DFT results

r2SCAN+D3(BJ) predicts that the (11-20) surface of Rb2K2CdP2 (space group R-3m) (11.6 Å film) has a calculated smallest direct gap of 0.811 eV.

r2SCAN predicts that Tl2MnSiSe4 (space group I-42m) (remark: not the ground state) has a largest atomic spin magnetic moment of 4.459 μ_B.

N12 predicts that the (11-20) surface of Hg2Zn3SeTe4 (space group R3m) (8.7 Å film) has an E_vac − E_CBM of 3.83 eV.

r2SCAN gives a neutral gallium-site vacancy (VGa) (site 2 of 3) in Al₃Ga₃InN₇ (space group R3m) (42-site supercell) a mean radial shift ⟨Δr⟩ of the defect's first neighbours (negative if inward) of 0.207 Å and a greatest distance moved by any host atom of 0.208 Å.

HISS gives aluminum incorporated on the iron sublattice (AlFe) in CaFeMnSi₂ (space group I4̄m2) (1 in every 5 substituted) a DOS within ~0.4 eV of EF of 0.312 states/eV per atom, an electron spin polarization in an energy window around EF of -10.22 %, a net spin magnetisation per cell of 29.5 μ_B and a largest atomic spin magnetic moment of 3.929 μ_B.

LDA gives a neutral lead-site vacancy (VPb) (site 1 of 2) in PbSe₂Sn (space group P1̄) (24-site supercell) a calculated energy gap between occupied and unoccupied states of 0.000 eV.

SevenNet-l3i5 (machine-learned potential) gives Ba3FeTa2O9 (space group P-3m1) a G_Hill of 39.72 GPa, an isotropic Young's modulus in the Voigt–Reuss–Hill (VRH) scheme of 108.0 GPa, an elastic stiffness constant C11 of 209.1 GPa, an elastic stiffness constant C12 of 95.68 GPa, an elastic stiffness constant C13 of 79.71 GPa and an elastic stiffness constant C33 of 227.6 GPa.

WC predicts that LaPd (space group Pnma) has a DOS within ~0.4 eV of EF of 0.766 states/eV per atom.

r2SCAN+D3(BJ) gives a neutral zinc antisite on the scandium site (ZnSc) (8-fold site) in AlSc₄Zn₃ (space group R3̄m) (supercell size: 32 atoms, reference: pure elements) a formation energy of 1.04 eV.

PBEsol predicts that a sheet of TaMo2S6 (space group Cm) (1 layer) has a DOS within ~0.2 eV of EF of 0.320 states/eV per atom.

HSEsol predicts that FeHf₂V₃ (space group P6₃/mmc) has a DOS within ~0.4 eV of EF of 0.640 states/eV per atom.

r2SCAN predicts that Ba₂ClH₂IO₂ (space group P3m1) has a unit cell dimension a of 4.486 Å and a c of 11.10 Å.

PBEsol gives a neutral lanthanum antisite on the barium site (LaBa) in BaLaTe₂ (space group R3m) (28-site supercell) a DOS within ~0.4 eV of EF of 0.566 states/eV per atom.

PET-MAD-S 1.6 (machine-learned potential) gives ClCsI₂Pb (space group Pmn2₁) a bulk modulus B of 15 GPa.

r2SCAN gives a neutral silver antisite on the phosphorus site (AgP) in AgCd₃PS₆ (space group Cc) (44-site supercell) a mean radial shift ⟨Δr⟩ of the defect's first neighbours (negative if inward) of 0.440 Å and a greatest distance moved by any host atom of 1.335 Å.

PBEsol predicts that MgY2Sc (space group P4/mmm) has a bulk modulus B of 44 GPa.

HSE06 gives an InSn₃(1 0 0) slab (space group I4/mmm) (7.0 Å thin film) (remark: doubtful) a DOS within ~0.2 eV of EF of 0.574 states/eV per atom.

HSE06 predicts that the (100) surface of Sc2Pd2Ga (space group Immm) (8.5 Å film) (remark: doubtful: it includes the strain energy of another functional's geometry) has a surface formation energy of 1.55 J/m2.

PBEsol predicts that CaGe₄Rh₄Y (space group P4/mmm) has a DOS within ~0.4 eV of EF of 0.426 states/eV per atom.

r2SCAN predicts that a BiO₃V(1 0 0) slab (space group Pnma) (11.2 Å thin film) has a surface formation energy of 0.97 J/m2.

PBEsol gives Ag₂CaMg₄Sr (space group Pmm2) (remark: doubtful: the cell and its end members may not have kept one structure) a SrCaAg₆–SrCaMg₆ mixing energy (Pmm2 endmembers as reference) of -76.92 meV atom⁻¹.

LDA predicts that a neutral hydrogen self-interstitial (Hᵢ) in Fr₂H₆Pd (space group Fm3̄m) (36-site supercell) has a net spin magnetisation per cell of 1 μ_B.

r2SCAN+rVV10 predicts that a Cu₂LaNi(112̄0) slab (space group R3m) (6.2 Å thin film) has a DOS within ~0.2 eV of EF of 0.526 states/eV per atom.

LAK predicts that N substituting for O in AcOH (space group F-43m) (1 in 8) has a net spin magnetisation per cell of 1 μ_B and a largest atomic spin magnetic moment of 0.560 μ_B.